{"compound": "ScAlSe3", "space_group": "Ama2, no. 40", "method": "r2SCAN and r2SCAN+rVV10", "remark": "signs depend on the cell's orientation", "ionic Pockels coefficient r33 [pm/V]": 1.35, "ionic Pockels coefficient r23 [pm/V]": -1.54, "ionic Pockels coefficient r51 [pm/V]": 0.23, "ionic Pockels coefficient r13 [pm/V]": 0.58, "ionic Pockels coefficient r42 [pm/V]": -0.17}
{"compound": "Ag2GaAlSe4", "space_group": "I-4, no. 82", "method": "r2SCAN and r2SCAN+rVV10", "remark": "signs depend on the cell's orientation", "ionic Pockels coefficient r41 [pm/V]": -0.98, "ionic Pockels coefficient r63 [pm/V]": -0.78, "ionic Pockels coefficient r13 [pm/V]": -0.06, "ionic Pockels coefficient r51 [pm/V]": -0.12}
{"compound": "MgZn2S3", "space_group": "Imm2, no. 44", "method": "DFT-r2SCAN", "remark": "signs depend on the cell's orientation", "ionic Pockels coefficient r13 [pm/V]": 0.32, "ionic Pockels coefficient r51 [pm/V]": 0.14, "ionic Pockels coefficient r23 [pm/V]": -0.19, "ionic Pockels coefficient r42 [pm/V]": -0.12, "ionic Pockels coefficient r33 [pm/V]": -0.04}
{"compound": "CsTbSiS4", "space_group": "P212121, no. 19", "method": "r2SCAN and r2SCAN+rVV10", "remark": "signs depend on the cell's orientation", "ionic Pockels coefficient r52 [pm/V]": 0.53, "ionic Pockels coefficient r63 [pm/V]": 0.16, "ionic Pockels coefficient r41 [pm/V]": 0.11}
{"compound": "SrNiTeO6", "space_group": "P312, no. 149", "method": "r2SCAN and r2SCAN+U", "remark": "signs depend on the cell's orientation", "ionic Pockels coefficient r22 [pm/V]": 0.88, "ionic Pockels coefficient r41 [pm/V]": -0.28}
{"compound": "alpha-aluminium orthophosphate", "method": "DFT-r2SCAN", "remark": "signs depend on the cell's orientation", "ionic Pockels coefficient r11 [pm/V]": -0.03, "ionic Pockels coefficient r41 [pm/V]": -0.03}
{"compound": "La2Hf2O7", "space_group": "Cmc21", "method": "DFT-r2SCAN", "remark": "signs depend on the cell's orientation", "ionic Pockels coefficient r13 [pm/V]": 3.13, "ionic Pockels coefficient r23 [pm/V]": 2.61, "ionic Pockels coefficient r33 [pm/V]": 0.71, "ionic Pockels coefficient r42 [pm/V]": 0.39, "ionic Pockels coefficient r51 [pm/V]": -0.09}
{"compound": "Cu2CdSiSe2S2", "space_group": "C2, no. 5", "method": "DFT-r2SCAN", "remark": "signs depend on the cell's orientation", "ionic Pockels coefficient r32 [pm/V]": 0.83, "ionic Pockels coefficient r43 [pm/V]": 0.57, "ionic Pockels coefficient r12 [pm/V]": -0.66, "ionic Pockels coefficient r63 [pm/V]": 0.59, "ionic Pockels coefficient r52 [pm/V]": 0.54, "ionic Pockels coefficient r61 [pm/V]": -0.44}